Calculated properties

Formula  Symmetry  Case  Theory  Remark  Result
Ca2MgS3  P-3m1  at 600 K  r2SCAN  -  a-axis phonon thermal conductivity κph 3.8 W m⁻¹ K⁻¹; κ_lat (b axis) 3.8 W m⁻¹ K⁻¹; κ_lat (c axis) 4.5 W m⁻¹ K⁻¹
monoclinic BaNb2O6 (barium metaniobate)  C2/m, monoclinic  600 K  r2SCAN  -  phonon thermal conductivity 2.1 W m⁻¹ K⁻¹; isotopically pure lattice thermal conductivity 2.1 W m⁻¹ K⁻¹; polycrystalline lattice thermal conductivity (100 nm grain size) 1.8 W m⁻¹ K⁻¹; phononic thermal diffusivity 0.84 mm²/s; isochoric heat capacity per unit volume 2.44 MJ/(m³ K); Cv-weighted anharmonic phonon linewidth as % of frequency 7.8
orthorhombic GaS6Y3  Cmc21, orthorhombic  300 K  r2SCAN  -  a-axis phonon thermal conductivity κph 3.7 W m⁻¹ K⁻¹; κ_lat (b axis) 2.7 W m⁻¹ K⁻¹; κ_lat (c axis) 4.0 W m⁻¹ K⁻¹
arsenopyrite-type RuSSb  -  300 K  r2SCAN  -  phonon thermal conductivity 21 W m⁻¹ K⁻¹; isotopically pure lattice thermal conductivity 22 W m⁻¹ K⁻¹; polycrystalline lattice thermal conductivity (100 nm grain size) 9.1 W m⁻¹ K⁻¹; phononic thermal diffusivity 11 mm²/s; isochoric heat capacity per unit volume 2.00 MJ/(m³ K); Cv-weighted anharmonic phonon linewidth as % of frequency 0.36
CuAu-I-type MnPd  -  600 K  r2SCAN  metallic, and in good metals electrons carry most of the heat; by PBEsol, their part is 61 W/(m K) at 300 K; the lattice part leaves out scattering by electrons, so may be too high  phonon thermal conductivity 5.8 W m⁻¹ K⁻¹; isotopically pure lattice thermal conductivity 5.9 W m⁻¹ K⁻¹; polycrystalline lattice thermal conductivity (100 nm grain size) 5.0 W m⁻¹ K⁻¹; phononic thermal diffusivity 2.1 mm²/s; isochoric heat capacity per unit volume 2.78 MJ/(m³ K); Cv-weighted anharmonic phonon linewidth as % of frequency 1.9
rhombohedral AsInO3  R3m, rhombohedral  600 K  r2SCAN  -  phonon thermal conductivity 3.2 W m⁻¹ K⁻¹; isotopically pure lattice thermal conductivity 3.2 W m⁻¹ K⁻¹; polycrystalline lattice thermal conductivity (100 nm grain size) 2.3 W m⁻¹ K⁻¹; phononic thermal diffusivity 1.3 mm²/s; isochoric heat capacity per unit volume 2.47 MJ/(m³ K); Cv-weighted anharmonic phonon linewidth as % of frequency 7.8
rhombohedral Se8Sn4Sr  R-3m, rhombohedral  300 K  r2SCAN+rVV10  metallic, and in good metals electrons carry most of the heat; the lattice part leaves out scattering by electrons, so may be too high  phonon thermal conductivity 1.2 W m⁻¹ K⁻¹; isotopically pure lattice thermal conductivity 1.2 W m⁻¹ K⁻¹; polycrystalline lattice thermal conductivity (100 nm grain size) 0.98 W m⁻¹ K⁻¹; phononic thermal diffusivity 0.91 mm²/s; isochoric heat capacity per unit volume 1.32 MJ/(m³ K); Cv-weighted anharmonic phonon linewidth as % of frequency 3.4
rhombohedral F12ORb2Zr3  R-3m, rhombohedral  600 K  r2SCAN  -  a-axis phonon thermal conductivity κph 1.1 W m⁻¹ K⁻¹; κ_lat (b axis) 1.1 W m⁻¹ K⁻¹; κ_lat (c axis) 0.62 W m⁻¹ K⁻¹
orthorhombic H2O5Sr3V2  Immm, orthorhombic  600 K  r2SCAN  -  phonon thermal conductivity 3.9 W m⁻¹ K⁻¹; isotopically pure lattice thermal conductivity 3.9 W m⁻¹ K⁻¹; polycrystalline lattice thermal conductivity (100 nm grain size) 3.0 W m⁻¹ K⁻¹; phononic thermal diffusivity 1.3 mm²/s; isochoric heat capacity per unit volume 3.01 MJ/(m³ K); Cv-weighted anharmonic phonon linewidth as % of frequency 4.6
orthorhombic Ba3CaSi2  Ibam, orthorhombic  600 K  r2SCAN  -  phonon thermal conductivity 0.58 W m⁻¹ K⁻¹; isotopically pure lattice thermal conductivity 0.58 W m⁻¹ K⁻¹; polycrystalline lattice thermal conductivity (100 nm grain size) 0.51 W m⁻¹ K⁻¹; phononic thermal diffusivity 0.53 mm²/s; isochoric heat capacity per unit volume 1.10 MJ/(m³ K); Cv-weighted anharmonic phonon linewidth as % of frequency 6.1
trigonal AgScTe2  P-3m1, trigonal  300 K  r2SCAN+rVV10  -  phonon thermal conductivity 1.0 W m⁻¹ K⁻¹; isotopically pure lattice thermal conductivity 1.0 W m⁻¹ K⁻¹; polycrystalline lattice thermal conductivity (100 nm grain size) 0.82 W m⁻¹ K⁻¹; phononic thermal diffusivity 0.65 mm²/s; isochoric heat capacity per unit volume 1.55 MJ/(m³ K); Cv-weighted anharmonic phonon linewidth as % of frequency 7.1
trigonal O6Pt2Sr  P-31m, trigonal  600 K  r2SCAN  metallic, and in good metals electrons carry most of the heat; the lattice part leaves out scattering by electrons, so may be too high  phonon thermal conductivity 3.5 W m⁻¹ K⁻¹; isotopically pure lattice thermal conductivity 3.5 W m⁻¹ K⁻¹; polycrystalline lattice thermal conductivity (100 nm grain size) 2.9 W m⁻¹ K⁻¹; phononic thermal diffusivity 1.3 mm²/s; isochoric heat capacity per unit volume 2.72 MJ/(m³ K); Cv-weighted anharmonic phonon linewidth as % of frequency 2.8
tetragonal AlGaSb2  I-42d, tetragonal  600 K  r2SCAN+rVV10  -  a-axis phonon thermal conductivity κph 18 W m⁻¹ K⁻¹; κ_lat (b axis) 18 W m⁻¹ K⁻¹; κ_lat (c axis) 17 W m⁻¹ K⁻¹
rhombohedral AlGaP2  R3m, rhombohedral  300 K  r2SCAN  -  phonon thermal conductivity 55 W m⁻¹ K⁻¹; isotopically pure lattice thermal conductivity 56 W m⁻¹ K⁻¹; polycrystalline lattice thermal conductivity (100 nm grain size) 18 W m⁻¹ K⁻¹; phononic thermal diffusivity 32 mm²/s; isochoric heat capacity per unit volume 1.72 MJ/(m³ K); Cv-weighted anharmonic phonon linewidth as % of frequency 0.49
monoclinic CuMgSe3Y  P21/m, monoclinic  300 K  r2SCAN  -  phonon thermal conductivity 1.7 W m⁻¹ K⁻¹; isotopically pure lattice thermal conductivity 1.7 W m⁻¹ K⁻¹; polycrystalline lattice thermal conductivity (100 nm grain size) 1.3 W m⁻¹ K⁻¹; phononic thermal diffusivity 0.93 mm²/s; isochoric heat capacity per unit volume 1.84 MJ/(m³ K); Cv-weighted anharmonic phonon linewidth as % of frequency 4.0
trigonal As2Pd3S8  P-3m1, trigonal  300 K  r2SCAN+rVV10  -  phonon thermal conductivity 2.3 W m⁻¹ K⁻¹; isotopically pure lattice thermal conductivity 2.3 W m⁻¹ K⁻¹; polycrystalline lattice thermal conductivity (100 nm grain size) 1.4 W m⁻¹ K⁻¹; phononic thermal diffusivity 1.4 mm²/s; isochoric heat capacity per unit volume 1.56 MJ/(m³ K); Cv-weighted anharmonic phonon linewidth as % of frequency 1.2